Compound  Symmetry  Functional  Optical dielectric constant  Refractive index n  Double refraction  Optical reflectivity at photon energies below Eg  Electronic part of the polarisability (αel) [Å³ per formula unit]
CdCu2GeTeS3  Cm  HSE06  7.66  2.77  0.125  0.220  28.7
AgSeF5  Cc  HSE06  2.52  1.59  0.132  0.051  8.08